DFT results

HSE06+D3(BJ) predicts that CaS2C2O6F6 (R-3, rhombohedral) (-1.2% equibiaxial strain in (0001)) has a calculated band gap of 8.67 eV.
WC gives Co2GaGe (Fm-3m) (+2.25% uniaxial strain along [111]) a calculated band gap of 0.00 eV.